crystal  space group  case  functional  remark  result
intermetallic Ti₂MoCu  P4/mmm, #123  -  HSE06 hybrid DFT  -  near-Fermi-level density of states (DOS, window half-width ≈ 0.2 eV) 0.687 states/eV per atom; average Fermi velocity 4.327 10⁵ m/s
intermetallic TiCo₂Pt  P4/mmm, #123  -2.25% equibiaxial strain in (001), other strain components zero  r2SCAN meta-GGA  doubtful  near-Fermi-level density of states (DOS, window half-width ≈ 0.2 eV) 0.517 states/eV per atom; average Fermi velocity 3.151 10⁵ m/s; spin polarization near the Fermi level -89.51 %; largest single-site spin moment (m_max) 1.355 μB; strain energy 21.92 meV atom⁻¹; average in-plane normal stress (+ tensile, − compressive) -12.85 GPa
Sr2CdIn3  Cm  -  TM  -  near-Fermi-level density of states (DOS, window half-width ≈ 0.2 eV) 0.392 states/eV per atom
intermetallic BaAuIn₃  I4mm, #107  +2% equibiaxial strain in (110), other strain components zero  DFT (PBEsol)  -  near-Fermi-level density of states (DOS, window half-width ≈ 0.2 eV) 0.412 states/eV per atom; strain energy 7.837 meV atom⁻¹; average in-plane normal stress (+ tensile, − compressive) 2.200 GPa
intermetallic Ta₂PtPd  Amm2, #38  -  HSE06 hybrid DFT  -  near-Fermi-level density of states (DOS, window half-width ≈ 0.2 eV) 0.636 states/eV per atom; average Fermi velocity 3.675 10⁵ m/s
titanium iridium germanide (TiIrGe)  P6̄m2, #187  uniaxial strain ∥ [0001]: +0.75%  r²SCAN+SOC  -  near-Fermi-level density of states (DOS, window half-width ≈ 0.2 eV) 0.667 states/eV per atom; average Fermi velocity 4.107 10⁵ m/s; strain energy 0.870 meV atom⁻¹; uniaxial stress (tension positive) 2.373 GPa
anti-NiAs-type NbN  -  -  WC+SOC  -  near-Fermi-level density of states (DOS, window half-width ≈ 0.2 eV) 0.211 states/eV per atom; average Fermi velocity 4.426 10⁵ m/s
NiAu2CuSn2  Immm  at 4 GPa  TPSS  -  near-Fermi-level density of states (DOS, window half-width ≈ 0.2 eV) 0.408 states/eV per atom